At the r²SCAN level, Cs2Rb2AgAuP2 (space group No. 5) shows a hole mass (harmonic mean over directions) of 1.729 m_e, a shear modulus (Hill average) of 7.72 GPa, a Young's modulus (Hill average) of 20.63 GPa, an energy of mixing from CsRbAuP and CsRbAgP in the Ama2 structure of -1.050 meV/atom, a Poisson's ratio (Hill average) of 0.335 and a longitudinal speed of sound in a polycrystal of 2.494 km/s.
According to r²SCAN, Au4In4TeSe7 (space group No. 6) has a hole mass (harmonic mean over directions) of 0.504 m_e and an energy of mixing from AuInTe2 and AuInSe2 in the I-42m structure of 3.090 meV/atom.
At the GLLB-SC level, Mg6SSe5 (space group No. 12) shows a hole mass (harmonic mean over directions) of 0.459 m_e.
According to r²SCAN, CaTlTeI (space group No. 160) has a hole mass (harmonic mean over directions) of 0.472 m_e.
At the r²SCAN level, K2MnI2Cl4 (space group No. 139) (remark: doubtful: the gap is so narrow that the bands may be inverted) shows a hole mass (harmonic mean over directions) of 1.275 m_e.
According to vdW-DF2, Cs4CuAgAs2 (space group No. 12) has a hole mass (harmonic mean over directions) of 1.319 m_e.
At the r2SCAN+D3(BJ) level, a 2D sheet of BiSbSeTe2 (space group No. 8) (N = 2 layers) shows a hole mass (harmonic mean over directions) of 0.438 m_e.
According to HSE, LaAlWO6 (space group No. 149) (remark: doubtful) has a hole mass (harmonic mean over directions) of 1.534 m_e.
According to SCAN, Ga2TeS (space group No. 10) has a hole mass (harmonic mean over directions) of 0.322 m_e.
According to rVV10, a 2D sheet of Mo5S3Se7 (space group No. 8) (N = 2 layers) has a hole mass (harmonic mean over directions) of 1.214 m_e.
At the GGA-PBEsol level, Al2SiTe (space group I-42d) shows a hole mass (harmonic mean over directions) of 0.244 m_e, a shear modulus (Hill average) of 29.11 GPa, a Young's modulus (Hill average) of 74.56 GPa, an elastic constant C11 of 82.57 GPa and an elastic constant C12 of 43.63 GPa.
According to GGA-PBEsol, Mg3ZnGa2P2N8 (space group No. 1) has a hole mass (harmonic mean over directions) of 1.296 m_e, a shear modulus (Hill average) of 88.27 GPa, a Young's modulus (Hill average) of 225.9 GPa, a highest zone-centre vibration of the computed cell of 925.4 cm⁻¹, an energy of mixing from Mg2GaPN4 and Zn2GaPN4 in the Pmn21 structure of -2.098 meV/atom and a Poisson's ratio (Hill average) of 0.280.